Computed values

* Ni₃Co (No. 194): DFT-PBEsol transverse sound velocity vt of the polycrystalline aggregate 3.132 km s⁻¹, Debye temperature (elastic) 478.6 K
* Ti3Fe5RuSi2Ge (Cm): BEEF-vdW transverse sound velocity vt of the polycrystalline aggregate 4.269 km s⁻¹, Debye temperature (elastic) 614.4 K
* Cr₄Fe₅ (No. 139): DFT-PBEsol transverse sound velocity vt of the polycrystalline aggregate 3.684 km s⁻¹, Debye temperature (elastic) 552.2 K
* TaTiPtAl₃ (No. 186): PET-OMat-S (machine-learned potential) transverse sound velocity vt of the polycrystalline aggregate 3.107 km s⁻¹, Debye temperature (elastic) 411.1 K
* Mg₂Y₃ScPd₆ (No. 107): MACE-MPA-0 (machine-learned potential) transverse sound velocity vt of the polycrystalline aggregate 2.121 km s⁻¹, Debye temperature (elastic) 263.7 K
* MnFe₂Co₃ (No. 123): DFT-PBEsol transverse sound velocity vt of the polycrystalline aggregate 3.707 km s⁻¹, Debye temperature (elastic) 550.1 K
* Ti₂NbP (No. 63): DFT-HSE06 transverse sound velocity vt of the polycrystalline aggregate 4.082 km s⁻¹, Debye temperature (elastic) 544.3 K
* ordered Ta₀.₆₂₅Nb₀.₃₇₅N (No. 38): PET-OMat-S (machine-learned potential) transverse sound velocity vt of the polycrystalline aggregate 3.791 km s⁻¹, Debye temperature (elastic) 568.5 K
* SrZnOTe (No. 36): DFT-PBEsol transverse sound velocity vt of the polycrystalline aggregate 2.065 km s⁻¹, Debye temperature (elastic) 241.5 K
* MnAgIn2Se3S (Cm): MACE-MPA-0 (machine-learned potential) transverse sound velocity vt of the polycrystalline aggregate 1.245 km s⁻¹, Debye temperature (elastic) 138.5 K
* MgHg4STe2Se2 (Pm): PET-MAD-S 1.6 (machine-learned potential) transverse sound velocity vt of the polycrystalline aggregate 1.366 km s⁻¹, Debye temperature (elastic) 146.3 K
* Sr3CaO12 (C2): MACE-MPA-0 (machine-learned potential) transverse sound velocity vt of the polycrystalline aggregate 2.434 km s⁻¹, Debye temperature (elastic) 336.2 K